{"compound": "Ta2Nb3N5", "space_group": "P-6m2", "system": "(0001)-plane biaxial strain: +1.2%", "method": "PBEsol", "lattice constant a [Å]": 2.966, "unit-cell parameter c [Å]": 14.26, "ρ [g/cc]": 10.87, "mean NN distance [Å]": 2.225, "distance from tantalum to the closest atom in its first coordination shell [Å]": 2.222, "longest Ta–neighbour distance in the first coordination sphere [Å]": 2.231}
{"compound": "In2Ga2Se3Te", "space_group": "P3m1", "system": "+0.75% shear strain between [1-100] and [0001]", "method": "r2SCAN+D3(BJ)", "strain energy Es [meV/atom]": 0.054, "shear stress [GPa]": 0.067}
{"compound": "L12 PtCu3", "method": "PBE", "frequency of the lowest Γ-point optical mode (negative values denote imaginary frequencies) [1/cm]": 134.6}
{"compound": "α-quartz silicon(IV) oxide", "space_group": "P3121", "system": "(0001)-plane biaxial strain: +2.4%", "measured": "unstrained SiO2 (quartz, P3121): band gap = 9.0 eV (approximate)", "method": "r2SCAN", "computed bandgap energy [eV]": 6.39}
{"compound": "Rb4STe", "space_group": "R-3m", "method": "r2SCAN", "lattice constant a [Å]": 5.778, "unit-cell parameter c [Å]": 28.30, "ρ [g/cc]": 3.054, "mean NN distance [Å]": 3.433}
{"compound": "orthorhombic sodium metatantalate", "space_group": "Pnma", "method": "PBEsol", "remark": "without LO-TO splitting", "highest Γ-point phonon frequency [1/cm]": 937}
{"compound": "Hf2Se3Te", "space_group": "P-3m1", "method": "LDA", "computed bandgap energy [eV]": 0.00}
{"compound": "Mg2Cd3O5", "space_group": "R3m", "method": "SevenNet-0 (machine-learned potential)", "heat of formation [eV atom⁻¹]": -1.63}